Simulation summary

formula	case	method	remark	result
gas-phase reaction Se(OEt)2 + NH3 → Se(NH2)(OEt) + EtOH	-	PBE0-D3(BJ)	not checked against measurements; the barrier from the reactants' complex may be much higher	enthalpy of activation at 298 K (one step, relative to separated reactants) 122.1 kJ mol⁻¹; entropic term ΔS‡ of the one-step barrier at 298 K and 1 bar, measured from separated reactants -156 J/(mol K)
Si(100)-(2×1)-H with singly H-terminated dimer atoms	reaction Si-H* + SiMe3(OEt) → Si-SiMe3* + EtOH (ligand exchange on a hydrogen-ended surface), 1.18 nm² cell	HSE06-D3(BJ)//r2SCAN+rVV10	not checked against measurements	activation barrier from the adsorbed state 1.86 eV; apparent barrier referenced to separated reactants 1.34 eV; barrier for the back reaction of the adsorbed products 1.28 eV; Ea,overall incl. desorption (largest energy increase from any state to a later one) 1.86 eV
2-atom Pt nanocluster on the clean (101̄0) face of wurtzite-type ZnO	unreacted with the surface	rev-vdW-DF2	the same calculation in r2SCAN+rVV10 missed its lab check	energy of the heaped or upright form less the flat-lying form 0.86 eV
gaseous ZrCl(NH2)2⁺	singlet, cation of: diamidochlorozirconium	ωB97X-D3(BJ)	-	d(Zr–Cl) 2.295 Å; central atom–ligand distance d(Zr–N) 1.966 Å; chlorine–zirconium–nitrogen angle 117 deg; ∠N–Zr–N 113 deg
α-quartz O₂Si	Fe interstitial (Feᵢ), net spin 3 μB at charge -1 and 2 μB at charge -2, in a metastable form at charge -1	r2SCAN meta-GGA	this method missed its lab check	(2-/-) level relative to the valence band maximum 5.48 eV; (2-/-) level's depth below the conduction band minimum 1.13 eV
the Rh adatom on Si-terminated MnP-type RhSi(001)	ideal cut, lowest-energy termination	PBEsol + transition-state theory with r2SCAN vibrations	the same calculation in r2SCAN missed its lab check on pure metals' adatoms; its lowest form is Si vacancy plus Si adatom plus Rh adatom; may depend on the cell's size; may not be converged with the cell's size; this ideal face wouldn't be stable in equilibrium	log₁₀(D∥ / cm² s⁻¹) of the defect at 300 °C, parallel to [010] -9.1; log10 of the surface diffusion coefficient for mass transport times layer thickness, δD_s in cm³/s, at 100 °C along [010] for the stoichiometric crystal -25.7; log10 of the surface diffusion coefficient for mass transport times layer thickness, δD_s in cm³/s, at 300 °C along [010] for the stoichiometric crystal -20.9; log10 of the surface diffusion coefficient for mass transport times layer thickness, δD_s in cm³/s, at 400 °C along [010] for the stoichiometric crystal -19.6
oxidative addition reaction Ir(acac)(CO) + H₂ → IrH₂(acac)(CO) in the gas phase	acac: acetylacetonate	ωB97X-D3(BJ)	-	q_Hirshfeld(Ir) in the first reactant 0.11 e; length of the reacting H–H bond in the second reactant 0.76 Å; Mayer bond order (MBO) of the second reactant's reacting H–H bond 1.00
(100) surface of antipolar orthorhombic (Pbca) HfO2	long axis a, with water at a chemical potential of -1.5 eV from a free molecule's energy at 0 K, lowest termination found	r2SCAN+rVV10	not checked against measurements	water coverage 7.6 H2O per nm²